At the r2SCAN meta-GGA level, Mn₂RuAl₂Ga (space group I4mm) shows a density of 6.795 g/cm³, a mean distance to the nearest neighbour of 2.576 Å, a lattice constant a of 4.335 Å, a lattice constant c of 17.41 Å, a mean distance from Al to its 8 nearest neighbours of 2.611 Å and a mean distance from Ga to its 8 nearest neighbours of 2.605 Å.

According to DFT (PBEsol), CaAg₃Zn₂ (space group P6/mmm) has a density of 7.228 g/cm³, a mean distance to the nearest neighbour of 2.746 Å, a lattice constant a of 5.584 Å, a lattice constant c of 4.206 Å and a mean distance from the Zn site to its 6 nearest neighbours of 2.650 Å.

At the r2SCAN meta-GGA level, CuHg₂ScTe₄ (space group Cm) shows a density of 6.465 g/cm³, a mean distance to the nearest neighbour of 2.694 Å, a lattice constant a of 16.57 Å, a lattice constant b of 4.547 Å, a lattice constant c of 7.817 Å and a β of the conventional cell of 117.2 °.

According to r2SCAN meta-GGA, SrYAgTe3 (space group Cmcm) has a density of 5.909 g/cm³, a mean distance to the nearest neighbour of 2.938 Å, a lattice constant a of 4.433 Å, a lattice constant b of 14.77 Å, a lattice constant c of 11.45 Å and a mean distance from the Sr site to its 10 nearest neighbours of 3.607 Å.

According to r2SCAN meta-GGA, Mo₄Ni₃ (space group P6/mmm) has a density of 10.01 g/cm³, a mean distance to the nearest neighbour of 2.449 Å, a lattice constant a of 4.732 Å, a lattice constant c of 4.790 Å and a mean distance from the Mo site to its first shell of neighbours of 2.797 Å.

At the r2SCAN meta-GGA level, BeCdZn₂Se₄ (space group R3m) shows a density of 5.181 g/cm³, a mean distance to the nearest neighbour of 2.395 Å, a lattice constant a of 3.985 Å, a lattice constant c of 39.71 Å and a mean distance from the Se site to its 4 nearest neighbours of 2.460 Å.

At the r2SCAN meta-GGA level, LiZn₂GaCd (space group I4̄m2) shows a density of 5.460 g/cm³, a mean distance to the nearest neighbour of 2.640 Å, a lattice constant a of 4.110 Å, a lattice constant c of 11.52 Å and a mean distance from the Cd site to its 8 nearest neighbours of 2.785 Å.

At the HSE06 hybrid DFT level, AgGa₄AlTe₈ (space group P4̄2m) shows a density of 5.380 g/cm³, a mean distance to the nearest neighbour of 2.634 Å, a lattice constant a of 5.963 Å, a lattice constant c of 12.45 Å and a mean distance from the Te site to its 3 nearest neighbours of 2.674 Å.

According to r2SCAN meta-GGA, VRu (space group P4/mmm) has a density of 9.477 g/cm³, a mean distance to the nearest neighbour of 2.586 Å, a lattice constant a of 2.981 Å, a lattice constant c of 2.997 Å and a mean distance from the Ru site to its 12 nearest neighbours of 2.718 Å. As measured, it has a = 2.96, c = 3.09 Å (tetragonal, about 50 at.% Ru, quenched from 1200 C).

At the r2SCAN meta-GGA level, TiY₃N₄ (space group Pm) shows a density of 4.892 g/cm³, a mean distance to the nearest neighbour of 2.123 Å, a lattice constant a of 4.892 Å, a lattice constant b of 3.892 Å, a lattice constant c of 6.609 Å and a β of the conventional cell of 90.00 °.

At the r2SCAN meta-GGA level, TiMo₂Sn (space group Ama2) shows a density of 8.914 g/cm³, a mean distance to the nearest neighbour of 2.618 Å, a lattice constant a of 5.146 Å, a lattice constant b of 7.182 Å, a lattice constant c of 7.227 Å and a mean distance from the Mo site to its 14 nearest neighbours of 2.969 Å.

At the r2SCAN meta-GGA level, Ga8NP7 (space group P-4m2) shows a density of 4.324 g/cm³, a mean distance to the nearest neighbour of 2.237 Å, a lattice constant a of 7.553 Å, a lattice constant c of 5.308 Å and a mean distance from the Ga site to its first shell of neighbours of 2.280 Å.

According to r2SCAN+rVV10, NaSnCl₃ (space group Cmc2₁) has a density of 3.012 g/cm³, a mean distance to the nearest neighbour of 2.707 Å, a lattice constant a of 4.136 Å, a lattice constant b of 19.06 Å, a lattice constant c of 6.939 Å and a mean distance from the Cl site to its first shell of neighbours of 2.870 Å.

At the r2SCAN meta-GGA level, Ga₆PAs₂Sb₃ (space group P3m1) shows a density of 5.269 g/cm³, a mean distance to the nearest neighbour of 2.492 Å, a lattice constant a of 4.152 Å, a lattice constant c of 20.36 Å and a mean distance from the Ga site to its 4 nearest neighbours of 2.545 Å.

According to r2SCAN meta-GGA, In₂Ga₂N₃As (space group Pm) has a density of 6.357 g/cm³, a mean distance to the nearest neighbour of 2.091 Å, a lattice constant a of 5.927 Å, a lattice constant b of 3.431 Å, a lattice constant c of 6.247 Å and a β of the conventional cell of 92.05 °.

At the r2SCAN meta-GGA level, Sn₄SSe₂Te (space group C2/m) shows a density of 5.929 g/cm³, a mean distance to the nearest neighbour of 2.967 Å, a lattice constant a of 14.29 Å, a lattice constant b of 4.283 Å, a lattice constant c of 7.347 Å and a β of the conventional cell of 99.27 °.

According to r2SCAN meta-GGA, SrIrRhB₂ (space group I4̄m2) has a density of 8.300 g/cm³, a mean distance to the nearest neighbour of 2.345 Å, a lattice constant a of 3.905 Å, a lattice constant c of 10.61 Å and a mean distance from the Rh site to its 4 nearest neighbours of 2.108 Å.

According to r2SCAN meta-GGA, Zn2SO (space group P-4m2) has a density of 4.859 g/cm³, a mean distance to the nearest neighbour of 2.094 Å, a mean distance from S to its 4 nearest neighbours of 2.284 Å and a mean distance from O to its 4 nearest neighbours of 2.031 Å.

At the DFT (PBEsol) level, Sn₂SiGeSe₆ (space group R3) shows a density of 5.596 g/cm³, a mean distance to the nearest neighbour of 2.555 Å, a lattice constant a of 6.603 Å, a lattice constant c of 19.14 Å, a mean distance from Ge to its 6 nearest neighbours of 2.634 Å and a mean distance from Si to its 6 nearest neighbours of 2.486 Å.

At the r2SCAN meta-GGA level, TaCo₃ (space group I4/mmm) shows a density of 12.26 g/cm³, a mean distance to the nearest neighbour of 2.549 Å, a lattice constant a of 3.604 Å, a lattice constant c of 7.458 Å and a mean distance from the Co site to its 12 nearest neighbours of 2.578 Å. In the lab, TaCo3 (α, Cu3Au type, Pm-3m) shows a density of 12.25 g/cm³ (X-ray density, metastable phase, X-ray diffraction).

According to r2SCAN+rVV10, AlSi2HS (space group P3m1) has a density of 2.004 g/cm³, a mean distance to the nearest neighbour of 1.999 Å, a lattice constant a of 3.739 Å, a lattice constant c of 7.953 Å and a mean distance from the Al site to its 4 nearest neighbours of 2.371 Å.

At the r2SCAN+D3(BJ) level, Zr₄S₂TeSe₅ (space group P1) shows a density of 5.105 g/cm³, a mean distance to the nearest neighbour of 2.640 Å, a lattice constant a of 7.270 Å, a lattice constant b of 7.349 Å, a lattice constant c of 7.557 Å and a mean distance from Se to its 3 nearest neighbours of 2.691 Å.

At the DFT (PBEsol) level, Li₉BiSb₂ (space group Immm) shows a density of 4.072 g/cm³, a mean distance to the nearest neighbour of 2.817 Å, a lattice constant a of 4.628 Å, a lattice constant b of 6.538 Å, a lattice constant c of 13.88 Å and a mean distance from Sb to its 8 nearest neighbours of 2.818 Å.

At the r2SCAN meta-GGA level, Sc₂S₃ (space group R3̄c) shows a density of 2.918 g/cm³, a mean distance to the nearest neighbour of 2.555 Å, a lattice constant a of 6.453 Å, a lattice constant c of 17.62 Å and a mean distance from the Sc site to its 6 nearest neighbours of 2.586 Å. As measured, Sc2S3 (Fddd) has a density of 2.897 g/cm³ (pycnometry).